Mg2Pt3Ge (space group R-3m) by r²SCAN → absorptive part of the interband relative permittivity at 0.5 eV 54, absorptive part of the interband relative permittivity at 0.75 eV 43, absorptive part of the interband relative permittivity at 1 eV 36, absorptive part of the interband relative permittivity at 1.25 eV 35, absorptive part of the interband relative permittivity at 1.5 eV 34, absorptive part of the interband relative permittivity at 2 eV 21
CuAu<sub>6</sub>In (space group P4/mmm, tetragonal) by r²SCAN → absorptive part of the interband relative permittivity at 3 eV 10, absorptive part of the interband relative permittivity at 5 eV 5.0
Tl3YSn2Se6 (space group C2/m) by r2SCAN+rVV10 → absorptive part of the interband relative permittivity at 0.5 eV 8.7, absorptive part of the interband relative permittivity at 0.75 eV 2.7, absorptive part of the interband relative permittivity at 1 eV 2.6, absorptive part of the interband relative permittivity at 1.25 eV 5.0, absorptive part of the interband relative permittivity at 1.5 eV 4.9, absorptive part of the interband relative permittivity at 2 eV 7.6
TiFe<sub>4</sub>Rh (space group F-43m, cubic) by r²SCAN → absorptive part of the interband relative permittivity at 0.5 eV 58, absorptive part of the interband relative permittivity at 0.75 eV 56, absorptive part of the interband relative permittivity at 1 eV 64, absorptive part of the interband relative permittivity at 1.25 eV 38, absorptive part of the interband relative permittivity at 1.5 eV 41, absorptive part of the interband relative permittivity at 2 eV 28
Sc<sub>5</sub>HfN<sub>6</sub> (space group C2/m, monoclinic) by r²SCAN → absorptive part of the interband relative permittivity at 0.5 eV 1.1, absorptive part of the interband relative permittivity at 0.75 eV 0.31, absorptive part of the interband relative permittivity at 1 eV 0.14, absorptive part of the interband relative permittivity at 1.25 eV 0.08, absorptive part of the interband relative permittivity at 1.5 eV 0.05, absorptive part of the interband relative permittivity at 2 eV 0.02
Ca<sub>6</sub>As<sub>2</sub>ON (space group P4/mmm, tetragonal) by r²SCAN → absorptive part of the interband relative permittivity at 3 eV 3.8, absorptive part of the interband relative permittivity at 5 eV 9.7
Bi-IV (space group Cmce, orthorhombic) by r2SCAN+rVV10 → absorptive part of the interband relative permittivity at 0.5 eV 119, absorptive part of the interband relative permittivity at 0.75 eV 99, absorptive part of the interband relative permittivity at 1 eV 72, absorptive part of the interband relative permittivity at 1.25 eV 52, absorptive part of the interband relative permittivity at 1.5 eV 45, absorptive part of the interband relative permittivity at 2 eV 29
HoCuIn (space group P-62m, hexagonal) by r²SCAN → absorptive part of the interband relative permittivity at 0.5 eV 24, absorptive part of the interband relative permittivity at 0.75 eV 44, absorptive part of the interband relative permittivity at 1 eV 35, absorptive part of the interband relative permittivity at 1.25 eV 30, absorptive part of the interband relative permittivity at 1.5 eV 30, absorptive part of the interband relative permittivity at 2 eV 16
Ti<sub>4</sub>AlCO<sub>2</sub> (space group P6<sub>3</sub>/mmc, hexagonal) by r²SCAN → absorptive part of the interband relative permittivity at 3 eV 7.7, absorptive part of the interband relative permittivity at 5 eV 7.8
Sr2Ag4AlSn3 (space group P-4m2) by r²SCAN → absorptive part of the interband relative permittivity at 0.5 eV 56, absorptive part of the interband relative permittivity at 0.75 eV 35, absorptive part of the interband relative permittivity at 1 eV 21, absorptive part of the interband relative permittivity at 1.25 eV 18, absorptive part of the interband relative permittivity at 1.5 eV 16, absorptive part of the interband relative permittivity at 2 eV 8.9
La<sub>2</sub>AuGa<sub>3</sub>Al<sub>4</sub> (space group P-4m2, tetragonal) by r²SCAN → absorptive part of the interband relative permittivity at 0.5 eV 71, absorptive part of the interband relative permittivity at 0.75 eV 55, absorptive part of the interband relative permittivity at 1 eV 50, absorptive part of the interband relative permittivity at 1.25 eV 41, absorptive part of the interband relative permittivity at 1.5 eV 33, absorptive part of the interband relative permittivity at 2 eV 28
Hg<sub>4</sub>InBr (space group P-1, triclinic) by r²SCAN → absorptive part of the interband relative permittivity at 0.5 eV 9.0, absorptive part of the interband relative permittivity at 0.75 eV 12, absorptive part of the interband relative permittivity at 1 eV 16, absorptive part of the interband relative permittivity at 1.25 eV 16, absorptive part of the interband relative permittivity at 1.5 eV 19, absorptive part of the interband relative permittivity at 2 eV 22